Task: estimate the HSE result for La8PdSn2(001) surface in C2/m (d_slab = 19.3 Å).
Answer: work function φ 3.06 eV

Q: What does DFT-LDA give for YScInN3(010) surface in Pmmn (d_slab = 4.7 Å)?
A: The VBM depth below vacuum is 4.25 eV.

Task: estimate the WC result for AgZnCdAlS4 in I-4.
Answer: calculated energy band gap 1.47 eV

Task: estimate the SevenNet-0 (machine-learned potential) result for La2YSc in R3m.
Answer: elastic tensor component C44 5.25 GPa, νH 0.435, longitudinal wave speed cL in a polycrystal 2.714 km/s, polycrystalline shear wave velocity 0.918 km/s and θD from elastic constants 96.96 K

Task: estimate the HISS result for the (001) surface of YCu4 in I4/mmm (8.9 Å film).
Answer: work function φ 3.30 eV

Task: estimate the vdW-DF-cx result for Mn23C6 in Fm-3m (remark: doubtful).
Answer: density of states within about 0.4 eV of the Fermi energy 1.141 states/eV per atom, spin polarisation near the Fermi level 6.68 % and max. atomic spin moment ms 1.758 Bohr magnetons

Task: estimate the r²SCAN result for Ba4SeTe3 in Cmmm.
Answer: cell parameter a 9.856 Å, lattice constant b 13.92 Å and unit-cell parameter c 4.918 Å

Task: estimate the GGA-PBEsol result for MnFe2F8(101) surface in I-42m (d_slab = 8.7 Å) (remark: not the ground state).
Answer: E_surf 0.31 J/m2

Task: estimate the r²SCAN result for a Pd_Au (q = 0) center in Pd5AuIn4 in P4/mmm (supercell size: 40 atoms).
Answer: average displacement of first-nearest-neighbor atoms away from the defect site -0.013 Å and maximum displacement of a host atom from its unrelaxed position 0.069 Å

Q: What does HISS give for the (100) surface of Fr2HgF2Cl2 in I4/mmm (7.4 Å film)?
A: The calculated energy band gap is 4.09 eV.

Q: What does r²SCAN give for InGaAl4Sb6 in Cm?
A: The ΔEf is -0.24 eV/atom.

Q: What does PET-OMat-S (machine-learned potential) give for RuRhNi2(100) surface in I-4m2 (d_slab = 5.4 Å)?
A: The E_surf is 2.54 J/m2.